{"compound": "YAG (Y3Al5O12)", "space_group": "Ia-3d", "system": "C on Y's site", "method": "DFT (r2SCAN)", "local moment on the C atom (charge -2, in its PAW sphere) [μB]": 0.42}